Computed values

Crystal	Space group	Case	Theory	Remark	Result
NiBa2O3F	P4/nmm	-	HSE06 hybrid DFT	-	formation enthalpy -2.38 eV atom⁻¹
LN-type TiZnO3	-	under uniaxial strain of +3.6% in the [0001] direction	rigid-ion Morse (force field)	-	V/N 10.3 A^3/atom
C26H26Br2N2S3	P-1	-	HISS+SOC	doubtful	direction-averaged hole mass mh (harmonic mean) 7.294 mₑ
AgCN	R3m	(11-20) plane strained biaxially by +1%	PET-OMAD-S+D3(BJ) (machine-learned potential)	doubtful: it relaxed to a cell whose proportions differ from the given one's by over 8%	strain energy per atom 2.624 meV per atom; mean in-plane stress (negative in compression) 2.458 GPa
Ti3B2O	C2/c	-	HSE06 hybrid DFT	-	DOS within ~0.4 eV of EF 0.176 states/eV per atom
PbBrCl	Cmmm	-	DFT-LDA	-	CBM effective mass 0.29 mₑ
V2CrMn3	R-3m	-	HSE06 hybrid DFT	without LO-TO splitting	top zone-centre optical mode 416 1/cm
Cd3Sr2BaO6	C2	-	HSE06 hybrid DFT	doubtful	direction-averaged hole mass mh (harmonic mean) 2.587 mₑ
Ti3Pd5	P4/mmm	at 10 GPa	r2SCAN meta-GGA	-	DOS within ~0.2 eV of EF 0.600 states/eV per atom
GaAlTe2	Cm	(001) plane strained biaxially by +1.5%	DD-r²SCANH	-	calculated Eg^dir 1.829 eV
Ge2SnTe4	C2/m	(001) plane strained biaxially by -2.4%	PET-MAD-S 1.6 (machine-learned potential)	-	strain energy per atom 6.003 meV per atom; mean in-plane stress (negative in compression) -1.313 GPa
AlPdAg2Sc4	R-3m	-	r2SCAN meta-GGA	-	DOS within ~0.2 eV of EF 0.711 states/eV per atom; Voigt–Reuss–Hill shear modulus 35.95 GPa; isotropic Young's modulus in the Voigt–Reuss–Hill (VRH) scheme 95.63 GPa; c11 147.3 GPa; c12 77.10 GPa; c13 56.23 GPa
Ga4Au3NiCa2	P-4m2	-	r2SCAN meta-GGA	-	V/N 19.3 A^3/atom
Zn4Ag3CuLi	Imm2	-	optB88-vdW	-	DOS within ~0.2 eV of EF 0.271 states/eV per atom
Ga2In3As3Sb2	I-4m2	-	DFT (PBEsol)	-	calculated band gap 0.00 eV
Cd2CoPtN	P4/mmm	-	HSE06 hybrid DFT	-	c33 458.1 GPa; c44 40.39 GPa; Poisson's ratio νH in the Hill approximation 0.376; polycrystalline P-wave velocity 4.059 km s⁻¹; isotropic aggregate VS 1.808 km s⁻¹; Debye temperature from elastic wave velocities 245.4 K
V2Ti3N4	C2/m	pressurized to 16 GPa	r2SCAN meta-GGA	-	a 9.578 Å; lattice constant b 2.894 Å; lattice parameter c 7.231 Å; ρ_calc 5.896 g/cc; mean distance to the closest neighbouring atom 1.995 Å; d_min(V–first shell) 1.941 Å
Ru2PtAl4	R-3m	-	optB86b-vdW	-	V/N 14.9 A^3/atom
AuLaSe	P4/nmm	-	MS2	doubtful: it includes the strain energy of another functional's geometry	formation enthalpy -1.10 eV atom⁻¹
Cd5HgS3Te3	Cm	-	DFT (PBEsol)	-	formation enthalpy -0.41 eV atom⁻¹
Mn6GaGe	P4/mmm	-	PBEsol+DMFT	-	largest screened d-shell local moment in the paramagnetic phase 2.868 Bohr magnetons; max. d-shell μ_inst 3.225 Bohr magnetons
Ba2BiTaO6	C2/m	-4.5% uniaxial strain along [010]	r2SCAN meta-GGA	-	V/N 15.5 A^3/atom
Ta2CuO6	P4_2/mnm	under uniaxial strain of -1.5% in the [110] direction	DFT (PBEsol)	-	net magnetization 0.11 μB per atom
Co2Au2TeO6	C2/m	-	OFR2	doubtful: the gap is so narrow that the bands may be crossed or inverted	calculated band gap 0.11 eV